Simulation summary

formula	space group	method	energy of mixing from ZrRhSb and ZrRhBi in the F-43m structure [meV/atom]
Zr2Rh2BiSb	P-4m2	PET-OMat-S (machine-learned potential)	2.648